First-principles data

Li₂ThN₂ (P3̄m1, trigonal) by r2SCAN meta-GGA -> computed band gap Eg 2.6 eV
Gd3YV4O16 (C222) by HSE06 hybrid DFT -> computed band gap Eg 4.5 eV
Al2S3 (P-3m1) by HSE06+D3 -> computed band gap Eg 1.8 eV [experiment: Al2S3 (P61): band gap = 4.1 eV]
Cs2Li2As (I4/mmm) by rev-vdW-DF2 -> computed band gap Eg 0.0 eV
ZnGa₂SiAs₄ (I4̄2m, tetragonal) by r2SCAN meta-GGA -> computed band gap Eg 1.3 eV
RbSb₂Se₄ (P1̄, triclinic) by HSE06 hybrid DFT -> computed band gap Eg 1.6 eV
Ti₄Cd₂O (C2/m, monoclinic) by r2SCAN meta-GGA -> computed band gap Eg 0.0 eV
MgCdSe2 (P-4m2) by HSEsol -> computed band gap Eg 2.4 eV
Li₂ZrN₂ (P3̄m1, trigonal) by DD-r2SCANH with spin-orbit coupling -> computed band gap Eg 3.0 eV
Pb₃ZnTa₂O₉ (Cm, monoclinic) by G0W0 with spin-orbit coupling -> computed band gap Eg 4.0 eV
defect chalcopyrite HgAl₂S₄ by HSE06 hybrid DFT -> computed band gap Eg 3.2 eV
ZrGe₂O₆ (Pbcn, orthorhombic) by r2SCAN meta-GGA -> computed band gap Eg 3.8 eV
Zn₂TeS (Cm, monoclinic) by G0W0 with spin-orbit coupling -> computed band gap Eg 2.3 eV [experiment: ZnS0.5Te0.5 (alloy): band gap = 2.36 eV]
SiTe₂ (R3̄m, rhombohedral) by optB86b-vdW -> computed band gap Eg 0.0 eV
GdScO₃ (P6₃cm, hexagonal) by HSE06 hybrid DFT -> computed band gap Eg 4.8 eV
beta-Li₅AlO₄ by HSE06 hybrid DFT -> computed band gap Eg 6.8 eV